## BaCu4P2Sn (P4/mmm)
DFT-r2SCAN results
Ba 5d partial density of states at the Fermi level per eV per Ba atom: 0.28
Cu 3d partial density of states at the Fermi level per eV per Cu atom: 0.15
Sn 5s partial density of states at the Fermi level per eV per Sn atom: 0.029
Sn 5p partial density of states at the Fermi level per eV per Sn atom: 0.82
P 3p partial density of states at the Fermi level per eV per P atom: 0.41

## ordered Sr0.5Ca0.5Au3 (Pm-3)
DFT-r2SCAN results
Sr 4d partial density of states at the Fermi level per eV per Sr atom: 0.38
Ca 3d partial density of states at the Fermi level per eV per Ca atom: 0.24
Au 5d partial density of states at the Fermi level per eV per Au atom: 0.049

## Co5IrLa12 (C2/m)
r2SCAN+rVV10 results
La 5d partial density of states at the Fermi level per eV per La atom: 1.03
La 4f partial density of states at the Fermi level per eV per La atom: 0.085
Co 3d partial density of states at the Fermi level per eV per Co atom: 0.26
Ir 5d partial density of states at the Fermi level per eV per Ir atom: 0.15

## AlB2Fe5Sc2 (P4/mbm)
DFT-r2SCAN results
Sc 3d partial density of states at the Fermi level per eV per Sc atom: 0.19
Fe 3d partial density of states at the Fermi level per eV per Fe atom: 0.71
Al 3p partial density of states at the Fermi level per eV per Al atom: 0.21
B 2p partial density of states at the Fermi level per eV per B atom: 0.14

## B2LaNi2 (C2/c)
DFT-r2SCAN results
La 5d partial density of states at the Fermi level per eV per La atom: 0.58
La 4f partial density of states at the Fermi level per eV per La atom: 0.073
Ni 3d partial density of states at the Fermi level per eV per Ni atom: 0.44
B 2p partial density of states at the Fermi level per eV per B atom: 0.31

## PaRh3H (Pm-3m)
DFT-r2SCAN results
Pa 6d partial density of states at the Fermi level per eV per Pa atom: 0.14
Pa 5f partial density of states at the Fermi level per eV per Pa atom: 0.21
Rh 4d partial density of states at the Fermi level per eV per Rh atom: 0.99
H 1s partial density of states at the Fermi level per eV per H atom: 0.007

## Ge6Pr2Zn3 (Cmcm)
DFT-r2SCAN results
Pr 5d partial density of states at the Fermi level per eV per Pr atom: 0.38
Zn 3d partial density of states at the Fermi level per eV per Zn atom: 0.009
Ge 4s partial density of states at the Fermi level per eV per Ge atom: 0.028
Ge 4p partial density of states at the Fermi level per eV per Ge atom: 0.18

## Sr2FeSnO6 (Fm-3m)
r2SCAN+U results
Sr 4d partial density of states at the Fermi level per eV per Sr atom: 0.002
Fe 3d partial density of states at the Fermi level per eV per Fe atom: 0.30
Sn 5s partial density of states at the Fermi level per eV per Sn atom: 0.003
Sn 5p partial density of states at the Fermi level per eV per Sn atom: 0.029
O 2p partial density of states at the Fermi level per eV per O atom: 0.18

## ε-dititanium nitride (P42/mnm)
DFT-r2SCAN results
Ti 3d partial density of states at the Fermi level per eV per Ti atom: 0.62
N 2p partial density of states at the Fermi level per eV per N atom: 0.053

## Y5Se6 (C2/m)
r2SCAN+rVV10 results
Y 4d partial density of states at the Fermi level per eV per Y atom: 0.72
Se 4p partial density of states at the Fermi level per eV per Se atom: 0.075

## CaGe2Pd4 (P42/mnm)
DFT-r2SCAN results
Ca 3d partial density of states at the Fermi level per eV per Ca atom: 0.38
Pd 4d partial density of states at the Fermi level per eV per Pd atom: 0.36
Ge 4s partial density of states at the Fermi level per eV per Ge atom: 0.079
Ge 4p partial density of states at the Fermi level per eV per Ge atom: 0.66

## BiCoFeO5 (Pbam)
r2SCAN+U results
Bi 6s partial density of states at the Fermi level per eV per Bi atom: 0.19
Bi 6p partial density of states at the Fermi level per eV per Bi atom: 0.027
Co 3d partial density of states at the Fermi level per eV per Co atom: 0.16
Fe 3d partial density of states at the Fermi level per eV per Fe atom: 0.096
O 2p partial density of states at the Fermi level per eV per O atom: 0.17